Calculated properties

Within r2SCAN, orthorhombic Li3MoO4(O2) (space group #36) is found to have a net magnetic moment μ of 0.00 μB/atom.
LuCu2ScO4 (space group P-3m1) was studied in r2SCANh, where its net magnetic moment μ equals 0.00 μB/atom.
Within PBE, hexagonal Ti7In2B10 (space group #187) is found to have a net magnetic moment μ of 0.00 μB/atom.
Within r2SCAN, Mn3FeSnSb (space group Pmm2) is found to have a net magnetic moment μ of 0.00 μB/atom.